Simulation summary

ZnIrBr6 (space group P3, No. 143) by GGA-PBEsol => density of electronic states g(E) within roughly 0.4 eV on either side of the Fermi level 0.575 states/eV per atom
ZrPd2In5 (space group I4/mmm, No. 139) by GGA-PBEsol => crystallographic density Dx 9.364 g/cm^3, average nearest-neighbor distance ⟨dNN⟩ 2.828 Å, unit cell dimension a 4.389 Å, c-axis lattice parameter 16.17 Å, average nearest-neighbor distance at the 12-coordinate Pd site 2.914 Å
C2Cl4N3P (space group Cmcm, No. 63), (001)-plane biaxial strain: +1% by HSE06+D3 => theoretical direct band gap 5.005 eV, reciprocal of the direction-averaged inverse hole effective mass 1.994 m_0
SrPtF6 (space group Fm-3m, No. 225) by r²SCAN => theoretical bandgap energy 3.08 eV